Calculated properties

* low-cristobalite SiO$_{2}$(101) carrying 4.9 single silanol (≡Si–OH) sites per nm², etch step (*NH)2(*O)SiF + HF(g) + NH3(g) → (*NH)2SiF2 + *OH + NH3(g) (HF breaking the Si-O back bond, with NH3 as the proton's relay; NH in place of two of the site's O neighbours), cell area 1.63 nm²: r2SCAN+rVV10 (remark: the saddle covers only a later part of the step; charges from the smooth valence density) Bader charge Q$_{B}$ (reacting O, TS) -1.63 e, Bader charge Q$_{B}$ (reacting Si, TS) 3.18 e, Bader charge Q$_{B}$ (reacting F, TS) -0.82 e, Bader charge Q$_{B}$ (reacting N, TS) -1.33 e
* monoclinic HfO$_{2}$(001) hydroxylated to 7.6 bridging OH/nm², reaction O-H* + O-BCl2* → (O)2BCl* + HCl (later ligand exchange; following O-H* + BCl3 → O-BCl2* + HCl; the grafted B is bonded to two O of the surface), cell area 1.06 nm²: r2SCAN+rVV10 (remark: the saddle covers only part of the step; charges from the smooth valence density) atoms-in-molecules (Bader) charge on the reacting oxygen in the activated complex -1.35 e, atoms-in-molecules (Bader) charge on the reacting hydrogen in the activated complex 0.67 e, atoms-in-molecules (Bader) charge on the reacting boron in the activated complex 2.23 e, atoms-in-molecules (Bader) charge on the reacting chlorine in the activated complex -0.69 e